| Compound | Space group | System | Theory | Result |
|---|---|---|---|---|
| (100) Ru3Ga2Al surface | Cmmm | 6.3 Å film | r2SCAN+SOC | vacuum work function 4.7 eV |
| ordered Mg0.4Zn0.6S | I-4m2 | point defect V_S⁰ (site 1 of 3), 50-atom cell, from the pure elements | DFT (PBEsol) | E_form 3.8 eV |